DFT results

formula & space group & case & method & remark & Voronoi spin population of the atom [electrons] \\
\hline
zinc-blende SiC & - & complex of a boron dopant on a carbon site and a nitrogen dopant on a carbon site, 3C polytype, charge +1, spin 1/2, about Cs symmetry, nucleus: Si with 3 C at 1.87 to 1.90 Å and 1 B at 1.98 Å, 1.98 Å from the atom with the most spin, mean of 2 alike & r2SCAN on HSE06 geometries & - & 0.065 \\
HfO2 & Pca21 & F on O's site next to Mg on Hf's site, charge 0, spin 1/2, on the O site with 3 Hf at a mean 2.10 Å, about C1 symmetry, nucleus: Hf with 7 O at 2.02 to 2.24 Å, 2.24 Å from the atom with the most spin & DD-PBE0 on HSE06 geometries & this charge is never the stable one; the electron may be partly the host's own & -0.010 \\